compound & case & functional & remark & quadrupole coupling C_Q of ²H [MHz] & field-gradient asymmetry η \\
\hline
InGaZnO$_4$ in the amorphous state & H atom (neighbours Zn at 1.66 Å (which has 3 O), Ga at 1.71 Å (3 O); nearest O at 2.71 and 2.80 Å) at an O vacancy holding one H (charge -1; as H on metal; the missing O was bonded to 1 Ga and 2 Zn; nearest metals Ga at 1.8 Å, Zn at 2.1 Å, In at 2.5 Å, Zn at 3.0 Å and Zn at 3.4 Å) & HSE06 on r2SCAN geometries & such values missed their lab check, which had only other elements; a learned potential made the glass; metals trap two of the electrons, and in HSE06 such forms are almost never as stable as charge +1; includes a lasting rearrangement of the glass & 0.071 & 0.33 \\